Q: What does r2SCAN+rVV10 give for HfNbTe4 (P-3m1)?
A: The D_calc is 7.50 g/cm3, the energy relative to the most stable decomposition products is 41 meV atom⁻¹, the E_coh is 4.63 eV/atom and the D(EF) is 0.38 per eV per atom.

Task: estimate the r2SCAN result for the (1 1 1) surface plane of orthorhombic NbSi2 (Cmcm).
Answer: work function 4.4 eV
Experiment gives NbSi2 (P6222) a work function of 4.19 eV (298 K).